DFT results

At the GGA-PBE level, the (11-20) surface of SnSi3 (P3m1) (8.1 Å film, hydrogen-capped) shows a z_max − z_min of the non-H nuclei in the slab of 6.372 Å and a minimum interatomic distance excluding H atoms of 2.373 Å.
At the PBE+D4 level, a neutral gallium-on-indium antisite defect (site 1 of 3) in ordered In0.375Ga0.25Al0.375N (P3m1) (48-atom host supercell, chemical potentials taken from the elemental phases) (remark: doubtful: it includes the strain energy of another functional's geometry) shows a ΔE_f of -1.53 eV.
At the DFT-LDA level, the (0001) surface of Zr3C2 (R-3c) (10.7 Å film) shows a calculated E_gap of 0.00 eV.
According to GGA-PBE, a neutral sodium interstitial in NaSn2 (C2/m) (supercell size: 24 atoms, chemical potential limit: Na-rich) (remark: doubtful: it includes the strain energy of another functional's geometry) has a ΔE_f of 0.69 eV.
At the PBEsol+D3(BJ) level, a (100) slab of InAlO3 (C2/m) (12.8 Å thick film) shows a calculated lowest direct band-gap energy E_dir of 2.354 eV.
According to GGA-PBEsol, the (100) surface of Ni2InSb (Pmn21) (7.6 Å film) (remark: doubtful: it includes the strain energy of another functional's geometry) has a surface energy σ of 1.27 J/m².
At the GGA-PBE level, a (110) slab of GaAs (10.2 Å thick film) shows a surface energy σ of 0.57 J/m². Measurements on it find a surface energy of 0.86 J/m² (zinc-blende, (110) face).
According to GGA-PBE, the (100) surface of YScPb (I4/mmm) (9.0 Å film) has a density of states within about 0.2 eV of the Fermi energy of 1.522 states/eV per atom.
According to PBE+D3(BJ), a neutral selenium monovacancy (site 2 of 3) in NbWSe3Te (P3m1) (24-atom host supercell, chemical potentials taken from the elemental phases) has a ΔE_f of 2.70 eV.
According to GGA-PBE, a (100) slab of Cu2Sb (P4/nmm) (8.1 Å thick film) has a mean nearest-neighbor separation of 2.563 Å, a separation of the film's two opposite outermost atomic planes of 6.225 Å and a min. internuclear distance of 2.502 Å.
According to DFT-LDA, LaPd2AsP (I4mm) has a density of states within about 0.4 eV of the Fermi energy of 0.322 states/eV per atom and a mixing energy relative to LaPd2As2 and LaPd2P2 in the I4/mmm structure of -0.655 meV/atom.
According to PET-OMat-S (machine-learned potential), MnFe2Co (P3m1) has a lowest optical phonon frequency at Γ (imaginary shown as negative) of 147.8 cm-1.
At the GGA-PBE level, a (100) slab of Si2C (Imm2) (4.8 Å thick film) shows a mean nearest-neighbor separation of 1.941 Å, a separation of the film's two opposite outermost atomic planes of 4.282 Å and a min. internuclear distance of 1.814 Å.
At the WC level, ordered Mg0.25Zn0.75S0.5Se0.5 (Fmm2) (remark: doubtful: it includes the strain energy of another functional's geometry) shows a heat of formation of -0.87 eV per atom.
According to r²SCAN, a carbon dopant on a nitrogen site (site 2 of 2) in TaNbN (P31m) (substitution level 1/9) has an a-axis lattice constant of 5.314 Å, a lattice constant c of 4.950 Å, a ⟨d⟩ from the doped site to its 6 NNs of 2.161 Å and an atomic volume change ΔΩ/Ω_0 of 0.417 %.
At the rev-vdW-DF2 level, a 2D form of GeSb2Se2Te2 (R3m) (N = 2 layers) (remark: doubtful) shows a WF of 5.31 eV.